Computed values

At the r2SCAN on r2SCAN+rVV10 geometries level, a surface Ir atom (bonded to 9 Ir, and to O of the adsorbate; 0.1 Å above the adsorbate-free surface's top heavy atom; one of 4 alike) beside the adsorbed product of the step O2 → O* + O* (O2 dissociates at its O-O bond) on uncovered (111) face of iridium (at a coverage of 0.98/nm²) (remark: the product may have lower forms) shows a Bader charge of Ir (ground state) of 0.19 e, a Bader charge of Ir (with the core hole, counting its charge) of 0.03 e and a range of the initial-state Ir 4f7/2 shifts over the like atoms (highest less lowest) of 0.14 eV.